Simulation summary

compound & space group & theory & DMFT plasma frequency from the optical conductivity below 0.5 eV [eV] \\
\hline
Al1 Mn3 Nb2 & P63/mmc, No. 194 & r²SCAN+DMFT at 600 K with a fixed double counting, paramagnetic, from the conductivity under 0.5 eV & 4.14 \\